Simulation summary

DFT-PBE run on 3R-CuLaO2, (0001) in-plane biaxial strain of -0.75% finished: calculated energy gap = 2.56 eV